Computed values

| compound | space group | case | functional | remark | result |
|---|---|---|---|---|---|
| MgZnO2 | Pm | +0.5% biaxial strain in the (001) plane | DFT-PBE | - | mean atomic volume 10.0 Å3/atom |
| CsCl-type GdCd | Pm-3m | on the lattice of CaCd | DFT-PBEsol | without LO-TO splitting | highest-frequency Γ mode without LO–TO splitting 102 1/cm |
| NaFe2S4 | P2/m | - | DFT-PBE | - | average Fe-site bond length (6 nearest neighbors) 2.289 angstrom |
| RbLaSn2O6 | #123 | - | DFT-PBEsol | - | enthalpy of formation -2.22 eV atom⁻¹ |
| TiMoCN | #160 | - | MACE-MPA-0 (machine-learned potential) | - | compression modulus 253 GPa |
| Ba2SnTiO6 | #38 | biaxially strained by -0.5% in the (001) plane | DFT-PBE | - | computed band gap 2.37 eV |
| ordered ZnS0.5Te0.5 | #160 | - | Stillinger-Weber (force field) | - | mean atomic volume 24.3 Å3/atom |
| HfTaNbN3 | #156 | - | DFT-PBE | doubtful: the pseudopotential, basis or grid may have caused an error | enthalpy of formation -1.18 eV atom⁻¹ |